[r2SCAN+rVV10] monoclinic V2PdTe6 [C2/m]: plasma frequency ωp = 1.95 eV, root-mean-square Fermi velocity = 2.47 ×10⁵ m/s, ρλ = 36.0 ×10⁻¹⁶ Ω m², lowest plasma frequency ωp = 1.61 eV, ωp,max = 2.41 eV, best-axis ρλ = 23.2 ×10⁻¹⁶ Ω m²
[r²SCAN] orthorhombic Cu3Er2CsSe5 [Cmcm]: number of 5p electrons per cesium atom in filled states = 6.0, centre of gravity of the occupied Cs 5p states with respect to the top of the valence band = -8.65 eV, number of 5d electrons per erbium atom in filled states = 2.0, number of 3d electrons per copper atom in filled states = 9.8, centre of gravity of the occupied Cu 3d states with respect to the top of the valence band = -1.93 eV, number of 4p electrons per selenium atom in filled states = 4.8
[r²SCAN] Ti3InO [Imma]: ρ × λ (worst axis) = 86.1 ×10⁻¹⁶ Ω m²
[r2SCAN+U] tetragonal TaZrCrO6 [P42nm]: highest spin moment in any atom-centred sphere = 2.45 Bohr magnetons, energy of the lowest competing magnetic order relative to the lowest altermagnetic order = -0.9 meV per magnetic atom